1. NbMn2Al5 (I4/mmm, No. 139): r2SCAN + spin-orbit coupling spin-only saturation magnetization μ₀M_s 0.48 T
2. Co5RhPt6 (Immm, No. 71): r²SCAN Co spin moment magnitude (with SOC) 2.22 μB, Rh spin moment magnitude (with SOC) 0.87 μB, Pt spin moment magnitude (with SOC) 0.38 μB, total spin mag. moment incl. SO coupling 13.55 μB per formula unit
3. C10H8B2N4F4 (C2/m): r2SCAN+rVV10 average net Bader charge per C atom 0.29 e, average net Bader charge per H atom 0.12 e, average net Bader charge per B atom 2.43 e, average net Bader charge per N atom -1.31 e, average net Bader charge per F atom -0.86 e
4. Ca3Al2Ge4 (C2/m, No. 12): r²SCAN interband part of Im ε(ω) at a photon energy of 0.5 eV 23, interband part of Im ε(ω) at a photon energy of 0.75 eV 12, interband part of Im ε(ω) at a photon energy of 1 eV 7.4, interband part of Im ε(ω) at a photon energy of 1.25 eV 4.7, interband part of Im ε(ω) at a photon energy of 1.5 eV 5.5, interband part of Im ε(ω) at a photon energy of 2 eV 14
5. Ba4SnBi4 (P42/nmc, No. 137): r2SCAN+rVV10 cell volume per atom 43 Å^3/atom
6. Hf4Mn (I4/m): r²SCAN heat of formation 0.0 eV/atom
7. Hf5Sn4 (P63/mcm, No. 193): r²SCAN unscreened Drude plasma frequency ħω_p 3.12 eV, smallest principal value of unscreened ħω_p 2.53 eV, solar absorptance αs (opaque) 47 %, T_vis of a 10 nm film 25 %, interband ε2 averaged over 800–2500 nm 27
8. ZnIn14Sn (P4/mmm, No. 123): r²SCAN average net Bader charge per Zn atom -0.09 e, average net Bader charge per In atom 0.02 e, average net Bader charge per Sn atom -0.16 e